First-principles data

Formula & Space group & Method & Result \\
\hline
Ti2CrNiIr2Al2 & P-4m2 & DFT (r2SCAN) & unscreened intraband plasma energy 2.68 eV; minimum unscreened plasma energy over polarizations 2.62 eV; lowest plasmon frequency 19.51 eV; percentage of solar radiation absorbed by an opaque slab 50 %; visible light transmittance of a 10 nm film 21 %; spectral width of the hyperbolic regime 0.00 eV \\
TiFr₄Se₄ & I4̄2m & r2SCAN+rVV10 & ΔE(VB1–VB2) 0.00 eV \\
ZnPd₂La & Pnma & DFT (r2SCAN) & free-carrier plasma frequency 3.33 eV; Fermi velocity v_F (rms) 3.94 ×10⁵ m/s; ρλ 20.0 ×10⁻¹⁶ Ω m²; min. plasma freq. 3.01 eV; ω_p,max 3.68 eV; ρλ product along the best axis 17.3 ×10⁻¹⁶ Ω m² \\
AlGaZnTe₂Se₂ & P1 & r2SCAN+rVV10 & K_0 41 GPa \\
LaBiAl2O6 & Imm2 & hybrid DFT (HSE06) & computed bandgap 4.70 eV \\
Zn₂CuRh₃Mg₃ & P6̄2m & DFT (r2SCAN) & principal EFG component V_zz at the Cu site 4.54 ×10²¹ V/m²; quadrupole asymmetry parameter for copper 0.00; Cu quadrupolar coupling constant C_Q (absolute value) 24.2 MHz; highest Cu NQR frequency 12.1 MHz; principal EFG component V_zz at the Zn site 1.70 ×10²¹ V/m²; quadrupole asymmetry parameter for zinc 0.00 \\
NiLaAsO & P4/nmm & DFT (r2SCAN) & Fermi-level DOS projected onto La 5d orbitals (per eV per La atom) 0.14; Fermi-level DOS projected onto La 4f orbitals (per eV per La atom) 0.054; Fermi-level DOS projected onto Ni 3d orbitals (per eV per Ni atom) 0.66; Fermi-level DOS projected onto As 4s orbitals (per eV per As atom) 0.012; Fermi-level DOS projected onto As 4p orbitals (per eV per As atom) 0.51; Fermi-level DOS projected onto O 2p orbitals (per eV per O atom) 0.037 \\
WScSr₂O₆ & P2₁/c & r2SCAN+U & net magnetic moment μ 0.00 μB per atom \\
Mn₇F₁₆ & R3̄ & r2SCAN+U shifted to the HSE06 gap & index of refraction at 589 nm for light polarized perpendicular to the c-axis 1.61; real part of the refractive index for E ∥ c at 589 nm 2.62 \\
ScNdGe & I4/mmm & DFT (r2SCAN) & Ge 4p electron count per atom (filled states) 3.3; germanium 4p band centre (filled states only, Fermi level at zero) -2.05 eV \\
InTl₂RbBr₆ & R3̄ & r2SCAN+rVV10 & ΔE(VB1–VB2) 0.21 eV \\
Zn₂Au₂Sr & I4/mmm & DFT (r2SCAN) & average QTAIM charge of Sr 1.45 e; average QTAIM charge of Au -1.05 e; average QTAIM charge of Zn 0.32 e \\
V₂O₃F & Amm2 & r2SCAN+U & N_V (300 K) 5.7e+19 per cm³; energy separation to the next valence band of the same spin 0.02 eV; absolute VBM↑–VBM↓ separation 1.86 eV \\
Au₂YO₄ & C2/c & DFT (r2SCAN) & principal EFG component V_zz at the Y site -1.69 ×10²¹ V/m²; quadrupole asymmetry parameter for yttrium 0.64 \\
Al₂GaSb₃ & Cc & r2SCAN+rVV10 & second-order elastic constant C46 -8.9 GPa \\
Pd₈Nb₂Ta & C2/m & DFT (r2SCAN) & color coordinate L* 79; redness (a*) 0.00; CIELAB b* (+ yellow, − blue) 0.00; CIELAB chroma C* 1 \\